Tl3TaSe4 (#217)
functional: r2SCAN+rVV10
density: 7.53 g cm⁻³
signed distance to the hull of all other phases (positive above): -45 meV per atom
atomisation energy per atom: 3.93 eV atom⁻¹

Sc3O (#164)
functional: r2SCAN meta-GGA
density: 3.08 g cm⁻³
signed distance to the hull of all other phases (positive above): 70 meV per atom
atomisation energy per atom: 5.27 eV atom⁻¹
total DOS at the Fermi energy: 0.41 per eV per atom

CsMgP (P4/nmm)
functional: r2SCAN+rVV10
density: 3.67 g cm⁻³
signed distance to the hull of all other phases (positive above): -156 meV per atom
atomisation energy per atom: 2.86 eV atom⁻¹

Na4Cu6ZnP16 (#217)
functional: DFT (PBEsol)
density: 3.78 g cm⁻³
signed distance to the hull of all other phases (positive above): 101 meV per atom
total DOS at the Fermi energy: 0.34 per eV per atom

Ga2S3 (#109)
functional: r2SCAN meta-GGA
density: 3.19 g cm⁻³
signed distance to the hull of all other phases (positive above): 17 meV per atom
atomisation energy per atom: 3.68 eV atom⁻¹
lab value: Ga2S3 (Cc): density 3.75 g/cm³, cohesive energy 3.92 eV per atom (heats of formation)

Mo3Sn (P4/nmm)
functional: r2SCAN meta-GGA
density: 9.33 g cm⁻³
atomisation energy per atom: 4.89 eV atom⁻¹
total DOS at the Fermi energy: 0.708 per eV per atom

Cs2CuPdCl5 (#123)
functional: r2SCAN meta-GGA
density: 4.12 g cm⁻³
signed distance to the hull of all other phases (positive above): 29 meV per atom
atomisation energy per atom: 3.16 eV atom⁻¹

double perovskite Ba2MgWO6
functional: r2SCAN meta-GGA
density: 7.21 g cm⁻³
signed distance to the hull of all other phases (positive above): -54 meV per atom
atomisation energy per atom: 6.08 eV atom⁻¹